ZnO, layered hexagonal structure, planar layers (constrained) (in-plane lattice fixed to that of wurtzite (0001) at -1% biaxial strain) was studied in HSE06 on r²SCAN+rVV10 geometries (remark: not checked against measurements), where its VBM relative to the wurtzite film's VBM (anion-aligned) equals 0.26 eV and its bottom of the conduction band relative to that in the wurtzite film after aligning at the anion sites equals 0.56 eV.
GaN, layered hexagonal, buckling suppressed by constraint, Lu dopant on 16.7% of cation sites (Ga<sub>40</sub>Lu<sub>8</sub>N<sub>48</sub> SQS supercell, one configuration, coherent with wurtzite (0001) at 0% biaxial strain) was studied in HSE06 on r²SCAN+rVV10 geometries (remark: not checked against measurements), where its VBM relative to the wurtzite film's VBM (anion-aligned) equals 0.53 eV and its bottom of the conduction band relative to that in the wurtzite film after aligning at the anion sites equals 0.18 eV.